Computed values

gaseous C2F⁻, singlet, anion of: fluoroethynyl radical by ωB97X-D3(BJ) -> algebraically smallest Hirshfeld charge of an individual carbon atom -0.63 e, max. Hirshfeld charge on one C atom -0.25 e, net atomic charge of fluorine in the Hirshfeld scheme -0.12 e